[B3PW91] ordered YTa0.5Nb0.5O4 (P-1, No. 2): theoretical minimum direct energy gap = 5.703 eV
[MS0] AgPtAu6 intermetallic (I4/mmm, No. 139): theoretical band-gap energy = 0.00 eV